Task: estimate the DD-PBE0 on HSE06 geometries result for interstitial Ir in wurtzite GaN (space group P63mc) (charge +2, spin 1/2, about Cs symmetry, nucleus: Ga with 4 N at 1.90 to 1.92 Å, 3.49 Å from the atom with the most spin) (remark: this charge is never the stable one).
Answer: quadrupole coupling eQVzz/h of ⁶⁹Ga 25.9 MHz and net spin on the atom (in its Voronoi cell) 0.012 electrons

Task: estimate the PBEsol on HSE06 geometries result for the Al<sub>Ga</sub>-Li<sub>Ga</sub> complex in monoclinic Ga<sub>2</sub>O<sub>3</sub> (charge +1, spin 3/2, on the Ga site with 4 O at a mean 1.84 Å and the Ga site with 6 O at a mean 2.00 Å, about C1 symmetry, nucleus: Ga with 4 O at 1.82 to 1.89 Å, 3.64 Å from the atom with the most spin) (remark: the ground state is unsure; the sign means little, as η is near 1).
Answer: quadrupole coupling eQVzz/h of ⁶⁹Ga 18.0 MHz